formula & system & theory & remark & quadrupole coupling C_Q of ¹⁷O [MHz] \\
\hline
amorphous InGaZnO4 of low density (4.75 g/cm³) & O atom (bonded to 1 In and 2 Ga; 2.71 Å from the defect) at interstitial H (charge -1; as a hydroxyl; nearest metals Zn at 2.3 Å, Ga at 2.3 Å, In at 2.6 Å, In at 2.8 Å and In at 2.8 Å) & HSE06 on r2SCAN geometries & such values missed their lab check; a learned potential made the glass; it may ionize in a larger cell; metals trap two of the electrons, and in HSE06 such forms are almost never as stable as charge +1; includes a lasting rearrangement of the glass & 5.59 \\